LaLuNb2S8 in I-4 was studied in r2SCAN (remark: doubtful: the cell and its end members may not have kept one structure), where its formation energy referenced to the I41/a phases of LaNbS4 and LuNbS4 equals 10.41 meV per atom.